Computed values

- a regular Si-Si bond near the interface of SiO2 on Si(001) (model 2), 1.9 Å into the Si from interface 1, at a site bonded to 2 O + 2 Si: hybrid DFT (HSE06) (remark: one site in one model; one charge is only metastable; this method missed its lab check) +2/+1 trap level above the silicon valence band edge -0.16 eV, thermodynamic transition level (+2/+1), energy below the conduction band minimum of Si 1.29 eV, ε(+2/+1) − E_VBM, a-SiO2 3.60 eV, EC − Et (+2/+1, a-SiO2) 3.87 eV, +2/0 trap level above the silicon valence band edge -0.75 eV, thermodynamic transition level (+2/0), energy below the conduction band minimum of Si 1.88 eV